InAgSe2 (R-3m), Bi-for-Se substitution, 1 in 26
functional: r²SCAN
remark: doubtful: it includes the strain energy of another functional's geometry
substitutional energy: 1.90 eV